First-principles data

Calculations on intact adsorbed SiH3(NMe2) on pristine surface of amorphous InGaZnO4 (coverage 0.86 × 10¹⁴ cm⁻²) with r2SCAN on r2SCAN+rVV10 geometries (remark: one small patch, and a learned potential made the glass; at best metastable, as a reacted form is lower) yield an E_vac(with adsorbate) − E_vac(without adsorbate) of -0.60 eV.

Calculations on intact adsorbed CH2 on β-Si3N4(0001) with 6.0 NH2 and 6.0 NH per nm² (coverage 0.67 per nm²) with r2SCAN on r2SCAN+rVV10 geometries (remark: at best metastable, as a reacted form is lower) yield an E_vac(with adsorbate) − E_vac(without adsorbate) of 0.56 eV.

With r2SCAN on r2SCAN+rVV10 geometries, we obtain for intact adsorbed H2O on amorphous Al2O3 with 7.2 OH per nm² (coverage 0.90 per nm²) (remark: one small patch, and a learned potential made the glass; the surface is metastable, as it has a lower form) an E_vac(with adsorbate) − E_vac(without adsorbate) of -0.51 eV.

Calculations on the adsorbed product of the step Mg-O-H* + Hf(NMe2)4 → Mg-O-Hf(NMe2)3* + HNMe2 (earlier: MgCp2 binds at O-H and loses Cp as CpH, then H2O replaces the grafted group's Cp with OH, releasing CpH) on silanol-terminated SiO2 (α-cristobalite, (101) face) with 4.9 single ≡Si–OH sites per nm² (coverage 0.61 × 10¹⁴ cm⁻²) with r2SCAN on r2SCAN+rVV10 geometries (remark: the product may have lower forms) yield an E_vac(with adsorbate) − E_vac(without adsorbate) of -0.81 eV.

Calculations on reacted HI (split into I (on Si) and H (on Si)) on Si(100)-p(2×2) (clean, buckled dimers) (coverage 0.85 × 10¹⁴ cm⁻²) with r2SCAN on r2SCAN+rVV10 geometries (remark: other products may be lower) yield an E_vac(with adsorbate) − E_vac(without adsorbate) of 0.03 eV.

With r2SCAN on r2SCAN+rVV10 geometries, we obtain for intact adsorbed AlMe2(OiPr) on AlN(0001) with NH2 (θ = 3/4) and NH3 (θ = 1/4) coadsorbed on separate top-layer Al atoms (coverage 1.00 × 10¹⁴ cm⁻²) (remark: the slab has an unscreened polarization field) an E_vac(with adsorbate) − E_vac(without adsorbate) of 0.74 eV.

Calculations on reacted atomic O (turned into OH (with H from the slab, on Si)) on hydrogen-terminated 4H-SiC(0001) with a single Si–H bond on every outermost Si atom (coverage 1.02 × 10¹⁴ cm⁻²) with r2SCAN on r2SCAN+rVV10 geometries (remark: other products may be lower) yield an E_vac(with adsorbate) − E_vac(without adsorbate) of -0.11 eV.

With r2SCAN on r2SCAN+rVV10 geometries, we obtain for intact adsorbed H2O2 on bare MgO(100) (coverage 0.71 per nm²) an E_vac(with adsorbate) − E_vac(without adsorbate) of 0.54 eV.

Calculations on intact adsorbed (2,4-dimethylpentadienyl)(ethylcyclopentadienyl)ruthenium on hydroxylated monoclinic HfO2 (-111) facet with 2.3 terminal OH and 2.3 μ-OH groups per nm² (coverage 0.76 × 10¹⁴ cm⁻²) with r2SCAN on r2SCAN+rVV10 geometries yield an E_vac(with adsorbate) − E_vac(without adsorbate) of -0.77 eV.

Calculations on reacted hexafluorobutadiene (inserted into a surface Ge-Si bond) on H-terminated Si0.5Ge0.5(100)-(2×1) (one H per dimer atom) (coverage 0.82 × 10¹⁴ cm⁻²) with r2SCAN on r2SCAN+rVV10 geometries (remark: one random arrangement of the alloy; other products may be lower) yield an E_vac(with adsorbate) − E_vac(without adsorbate) of 0.56 eV.